PtSSe (No. 6), Pm order with 50% unlike pairs by TM (remark: doubtful: it includes the strain energy of another functional's geometry) → relative energy taking the P2/m atomic ordering with 67% unlike-species pairs as zero 4.192 meV atom⁻¹
lead vanadium fluoride (PbVF6) (No. 166) by DFT (r2SCAN) → heat of formation -2.96 eV/atom
Ca-In-Bi compound CaIn2Bi (No. 123) by PET-MAD-S 1.6 (machine-learned potential) → second-order elastic constant C44 12.02 GPa, ν_H 0.325, isotropic aggregate V_P 2.860 km/s, S-wave velocity of the polycrystalline material 1.457 km/s, θ_D^el 160.0 K
vanadium molybdenum platinum telluride (VMo2PtTe8) (No. 10) by rev-vdW-DF2 → atomic volume 25.9 Å3/atom
Hf-Mn-Ga compound Hf2Mn3Ga (No. 166) by vdW-DF-cx (remark: doubtful: it includes the strain energy of another functional's geometry) → heat of formation -0.35 eV/atom
Nb-Ru compound Nb5Ru (No. 123) by DFT (PBEsol) → heat of formation -0.14 eV/atom
C17H15NO4 (No. 1), -2% biaxial strain in the (001) plane by rVV10 (remark: doubtful: the result may have an error that comes from the set-up or the analysis) → maximum first-shell bond length around carbon 1.518 Å
zirconium platinum silicide (ZrPt2Si2) (No. 139) by DFT (r2SCAN) → heat of formation -0.88 eV/atom
Ba3Ta2O3S4 (P63) by CHGNet 0.3.0 (machine-learned potential) (remark: without LO-TO splitting) → maximum zone-center phonon frequency (no LO-TO splitting) 741 cm-1
V-Co-Pt compound V2Co3Pt (No. 5) by PET-OMat-S (machine-learned potential) → atomic volume 12.3 Å3/atom
In4BNAs4 (R3m) by PET-OMat-S (machine-learned potential) → minimum optical phonon frequency ω_min at the Γ point (imaginary modes negative) 30.53 cm-1
Mn2FeNi2CoAl2 (P-4m2) by PET-OMat-S (machine-learned potential) → minimum optical phonon frequency ω_min at the Γ point (imaginary modes negative) 134.3 cm-1
Zr2FeZn3 (P63/mmc) by MACE-MPA-0 (machine-learned potential) → second-order elastic constant C44 66.53 GPa, ν_H 0.305, isotropic aggregate V_P 4.921 km/s, S-wave velocity of the polycrystalline material 2.606 km/s, θ_D^el 344.3 K
Ti-Cr-Ir-Zn compound TiCrIrZn (No. 216) by DFT (PBEsol) → second-order elastic constant C12 159.0 GPa, second-order elastic constant C44 131.8 GPa, largest atomic spin magnetic moment 2.809 μ_B, MAE per atom (> 0 for easy axis) 0.000 meV atom⁻¹, MCA energy density (+ easy axis, − easy plane) 0.000 MJ/m³, μ_orb of the most magnetic element 0.044 μ_B
HfSeTaTe3 (No. 6), -2% biaxial strain in the (001) plane by hybrid DFT (HSE06) → DOS near E_F (about ±0.2 eV) 0.382 states/eV per atom
ordered Cd0.8Zn0.2Se (No. 166) by BEEF-vdW (remark: doubtful: it includes the strain energy of another functional's geometry) → heat of formation -0.45 eV/atom
MnPd5 (Amm2), +0.75% uniaxial strain along [100] by hybrid DFT (HSE06) → calculated band gap 0.00 eV
indium aluminum arsenide (In6AlAs7) (No. 160) by PET-OMAD-S (machine-learned potential) → second-order elastic constant C44 22.18 GPa, ν_H 0.297, calculated Vickers hardness (empirical relation) 3.885 GPa, isotropic aggregate V_P 4.082 km/s, S-wave velocity of the polycrystalline material 2.192 km/s, θ_D^el 241.5 K
calcium niobium sulfide (CaNbS3) (No. 221), on the lattice of SrNbS3 by HISS → calculated band gap 0.00 eV
AgAlO4Si (No. 82) by DFT (r2SCAN) (remark: without LO-TO splitting) → maximum zone-center phonon frequency (no LO-TO splitting) 985 cm-1
Ti-Ru-Zn compound Ti3Ru4Zn (No. 166) by DFT (PBEsol) → density 9.196 g/cm³, average nearest-neighbor distance 2.571 Å, unit cell dimension a 4.294 Å, length of lattice vector c 20.81 Å, average first-shell bond length around the Ti site 2.752 Å
BaMn2F6 (P-31m), on the lattice of SrMn2F6 by mBJ → net spin moment 1.11 μ_B/atom
C26H16Se2 (No. 13) by rVV10 → minimum optical phonon frequency ω_min at the Γ point (imaginary modes negative) 17.04 cm-1
Mn-Co-Ni compound Mn3CoNi4 (No. 139) by SevenNet-0 (machine-learned potential) (remark: doubtful: it relaxed to a cell whose proportions differ from the given one's by over 8%) → second-order elastic constant C44 64.63 GPa, ν_H 0.366, isotropic aggregate V_P 4.602 km/s, S-wave velocity of the polycrystalline material 2.118 km/s, θ_D^el 311.8 K
Hf-Ru-Co compound Hf4Ru3Co (No. 47), -0.5% biaxial strain in the (001) plane by DFT (r2SCAN) → DOS near E_F (about ±0.2 eV) 0.358 states/eV per atom, spin polarization near the Fermi level 43.73 %, largest atomic spin magnetic moment 1.542 μ_B
BCaPb2Ru2 (No. 123) by PET-OMAD-S (machine-learned potential) (remark: without LO-TO splitting) → maximum zone-center phonon frequency (no LO-TO splitting) 498 cm-1
zinc tungsten nitride (Zn3WN4) (No. 121) by MACE-MPA-0 (machine-learned potential) (remark: without LO-TO splitting) → maximum zone-center phonon frequency (no LO-TO splitting) 830 cm-1
lanthanum gold silicide (LaAu6Si2) (No. 123), +1.6% biaxial strain in the (001) plane by hybrid DFT (HSE06) → atomic volume 18.8 Å3/atom
C2SiW (No. 186) by DFT (r2SCAN) → DOS near E_F (about ±0.2 eV) 0.423 states/eV per atom
Sc-Co-Ag compound Sc4CoAg3 (No. 123), +1.2% uniaxial strain along [001] by DFT (PBEsol) → atomic volume 18.1 Å3/atom
dialuminum tritelluride (No. 44) by hybrid DFT (HSE06) (remark: doubtful) → CBM effective mass 0.38 m_0
barium iron platinum oxide (Ba2FePtO6) (No. 225), +1.6% biaxial strain in the (110) plane, other dimensions held by hybrid DFT (HSE06) → largest atomic spin magnetic moment 4.131 μ_B